Calculated properties

hydroxylated monoclinic ZrO<sub>2</sub> (-111) facet with 4.5 μ-OH groups per nm², surface Zr atom (bonded to 6 O, and to Cl of the adsorbate; 1.6 Å below the adsorbate-free surface's top heavy atom; one of 2 alike) beside intact adsorbed Cl2, surface coverage 0.75 nm⁻² | HSE06 ΔSCF on r2SCAN+rVV10 geometries (remark: its lab check passed, but had no case like this; its calibration, in a metal, may not carry over; at best metastable, as a reacted form is lower; a bond of the surface opens; less sure for a transition metal in a compound) | E<sub>B</sub>(Zr 3d5/2) (adsorbate-free surface E<sub>vac</sub> = 0, calibrated to one experimental line): 185.88 eV